DFT results

r2SCAN shifted to the HSE06 gap predicts that Na2CaPbO4 (P2/m, No. 10) has a refractive index in the long-wavelength limit of 1.95, a high-frequency dielectric constant of 3.81, an index of refraction at 589 nm of 2.04, a double refraction at long wavelengths of 0.134, a Δn at 589 nm of 0.153 and an energy at which direct absorption first reaches 1 per micrometre of 2.73 eV.
r2SCAN shifted to the HSE06 gap predicts that Ca2YBiO6 (R-3) has a refractive index in the long-wavelength limit of 1.97, a high-frequency dielectric constant of 3.86, an index of refraction at 589 nm of 2.02, a double refraction at long wavelengths of 0.001, a Δn at 589 nm of 0.005 and a reciprocal dispersive power of 24.
r2SCAN+rVV10 shifted to the HSE06 gap gives SmCaCsCl<sub>6</sub> (P-31c, #163) a refractive index in the long-wavelength limit of 1.61, a high-frequency dielectric constant of 2.60, an index of refraction at 589 nm of 1.63, a double refraction at long wavelengths of 0.005, a Δn at 589 nm of 0.005 and a reciprocal dispersive power of 43.
r2SCAN shifted to the HSE06 gap predicts that MgNa<sub>6</sub>F<sub>8</sub> (Fm-3m, #225) has a refractive index in the long-wavelength limit of 1.31, a high-frequency dielectric constant of 1.73, an index of refraction at 589 nm of 1.32, a reciprocal dispersive power of 110, an energy at which direct absorption first reaches 1 per micrometre of 8.74 eV and a calculated excess of the optical onset over the energy gap of 0.00 eV.
r2SCAN shifted to the HSE06 gap with spin–orbit coupling gives TlCdIrH<sub>6</sub> (P312, #149) a refractive index in the long-wavelength limit of 2.35, a high-frequency dielectric constant of 5.53, an index of refraction at 589 nm of 2.49, a double refraction at long wavelengths of 0.048, a Δn at 589 nm of 0.063 and an energy at which direct absorption first reaches 1 per micrometre of 3.41 eV.
r2SCAN shifted to the HSE06 gap with spin–orbit coupling gives HfCdBi<sub>2</sub>O<sub>6</sub> (R3, #146) a refractive index in the long-wavelength limit of 2.31, a high-frequency dielectric constant of 5.32, an index of refraction at 589 nm of 2.41, a double refraction at long wavelengths of 0.078, a Δn at 589 nm of 0.101 and a reciprocal dispersive power of 16.
r2SCAN shifted to the HSE06 gap gives Mo<sub>3</sub>Y<sub>2</sub>O<sub>12</sub> (C2/c, #15) a refractive index in the long-wavelength limit of 2.11, a high-frequency dielectric constant of 4.47, an index of refraction at 589 nm of 2.17, a double refraction at long wavelengths of 0.094, a Δn at 589 nm of 0.104 and a reciprocal dispersive power of 26. In experiments on Mo3Y2O12 (phase not stated), the refractive index is 2.031 (at 589 nm).
r2SCAN+rVV10 shifted to the HSE06 gap predicts that SnSr<sub>3</sub>H<sub>2</sub> (Cmcm, #63) has a refractive index in the long-wavelength limit of 3.32, a high-frequency dielectric constant of 11.0, an index of refraction at 589 nm of 2.73, a double refraction at long wavelengths of 0.253, a Δn at 589 nm of 0.623 and an energy at which direct absorption first reaches 1 per micrometre of 0.92 eV.
r2SCAN+rVV10 shifted to the HSE06 gap gives Bi<sub>3</sub>PSe<sub>3</sub> (P2<sub>1</sub>/m, #11) a refractive index in the long-wavelength limit of 4.70, a high-frequency dielectric constant of 22.1, an index of refraction at 589 nm of 5.30, a double refraction at long wavelengths of 1.348, a Δn at 589 nm of 0.624 and an energy at which direct absorption first reaches 1 per micrometre of 0.92 eV.
r2SCAN+rVV10 shifted to the HSE06 gap gives C<sub>24</sub>H<sub>8</sub> (Cmc2<sub>1</sub>, #36) a refractive index in the long-wavelength limit of 2.54, a high-frequency dielectric constant of 6.44, an index of refraction at 589 nm of 3.43, a double refraction at long wavelengths of 0.845, a Δn at 589 nm of 1.562 and an energy at which direct absorption first reaches 1 per micrometre of 1.74 eV.
r2SCAN+rVV10 shifted to the HSE06 gap predicts that C<sub>11</sub>H<sub>16</sub>BrClNOPt (P-1, #2) has a refractive index in the long-wavelength limit of 1.80, a high-frequency dielectric constant of 3.25, an index of refraction at 589 nm of 1.85, a double refraction at long wavelengths of 0.148, a Δn at 589 nm of 0.166 and a reciprocal dispersive power of 25.
r2SCAN+U+rVV10 shifted to the HSE06 gap predicts that orthorhombic VO(SO<sub>4</sub>)·5H<sub>2</sub>O has a refractive index in the long-wavelength limit of 1.57, a high-frequency dielectric constant of 2.45, an index of refraction at 589 nm of 1.58, a double refraction at long wavelengths of 0.104, a Δn at 589 nm of 0.112 and a reciprocal dispersive power of 61. As measured, VOSO4(H2O)5 (minasragrite, P21/c) has a refractive index of 1.536 (at 589 nm, biaxial crystal).
r2SCAN shifted to the HSE06 gap predicts that PtCdBa<sub>3</sub>O<sub>6</sub> (R-3c, #167) has a refractive index in the long-wavelength limit of 2.13, a high-frequency dielectric constant of 4.54, an index of refraction at 589 nm of 2.19, a double refraction at long wavelengths of 0.104, a Δn at 589 nm of 0.120 and a reciprocal dispersive power of 25.
r2SCAN+rVV10 shifted to the HSE06 gap gives Ba2FeSbS5 (Pnma) a refractive index in the long-wavelength limit of 2.48, a high-frequency dielectric constant of 6.14, an index of refraction at 589 nm of 2.74, a double refraction at long wavelengths of 0.022, a Δn at 589 nm of 0.037 and an energy at which direct absorption first reaches 1 per micrometre of 2.38 eV.
r2SCAN+rVV10 shifted to the HSE06 gap gives Au<sub>2</sub>PdF<sub>6</sub> (P-1, #2) a refractive index in the long-wavelength limit of 2.28, a high-frequency dielectric constant of 5.19, an index of refraction at 589 nm of 2.79, a double refraction at long wavelengths of 0.933, a Δn at 589 nm of 1.744 and an energy at which direct absorption first reaches 1 per micrometre of 1.99 eV.
r2SCAN shifted to the HSE06 gap with spin–orbit coupling predicts that InBiO<sub>3</sub> (R3c, #161) has a refractive index in the long-wavelength limit of 2.29, a high-frequency dielectric constant of 5.27, an index of refraction at 589 nm of 2.40, a double refraction at long wavelengths of 0.066, a Δn at 589 nm of 0.089 and a reciprocal dispersive power of 16.